{"compound": "pristine Ru(0001) slab", "system": "band of the skeletal bend at CH bonded to two C and Ru (mixed with the antisymmetric Ru-C stretch of CH bonded to two C and Ru; the 3rd highest in wavenumber of 4 such; 2 modes per cell) at the reacting site after the step RuCp2 → C10H9Ru* + H* (RuCp2 dissociates at a C-H bond of a ring), lateral cell size 1.0 nm²", "method": "rev-vdW-DF2", "remark": "not checked against measurements; the product may have lower forms", "IR intensity per cell with the field normal to the surface [km/mol]": 0.1}
{"compound": "substitutional W at the Cu site of the coincident-site heterointerface between Al-terminated θ-phase CuAl2(001) and a two-layer graphene stack", "system": "one solute atom in 1.08 nm², cells matched 3:20 at the surfaces, in-plane twist 15°, graphene strains 3.5% and -0.4%", "method": "r2SCAN+rVV10", "remark": "not checked against measurements; an idealized interface, with no sites tried inside the graphene", "ΔE_seg for the lowest-energy segregation site, bulk CuAl2 substitutional reference (negative = attractive) [eV]": -0.09}
{"compound": "aqueous Si-N scission with H3PO4 as the etching species (SiF3-NHCH3 cluster for SiCN)", "system": "3 additional explicit H₂O, etchant at 1 mol L⁻¹, associative reaction path", "method": "PBE0-D3(BJ)/SMD//B3LYP-D4", "remark": "this method missed its lab check; the change with temperature is unreliable; ωB97M-V's Si-N barriers are far below those from measured etch rates", "log10 of the Eyring rate constant per bond (s⁻¹) at 80 °C and 1 M etchant": 3.7, "log10 of the Eyring rate constant per bond (s⁻¹) at 160 °C and 1 M etchant": 5.6}
{"compound": "gaseous ReBr4", "system": "name: rhenium tetrabromide", "method": "G0W0@ωB97X-D3(BJ)//ωB97X-D3(BJ)", "remark": "not checked against measurements", "negative of the energy of occupied level 13 relative to vacuum, counted from the highest, degenerate levels grouped [eV]": 13.0, "negative of the energy of occupied level 14 relative to vacuum, counted from the highest, degenerate levels grouped [eV]": 13.3, "negative of the energy of occupied level 15 relative to vacuum, counted from the highest, degenerate levels grouped [eV]": 13.4, "negative of the energy of occupied level 16 relative to vacuum, counted from the highest, degenerate levels grouped [eV]": 13.8, "negative of the energy of occupied level 17 relative to vacuum, counted from the highest, degenerate levels grouped [eV]": 14.2, "negative of the energy of occupied level 18 relative to vacuum, counted from the highest, degenerate levels grouped [eV]": 24.3}